{"formula": "tetragonal Ba2Nb5O9", "sg": "P4/mmm", "case": "calcium dopant on a niobium site (Ca_Nb) (4-fold site), 1 in 10", "xc": "DFT (PBEsol)", "average DOS within approximately ±0.4 eV of the Fermi level [states/eV per atom]": 0.279}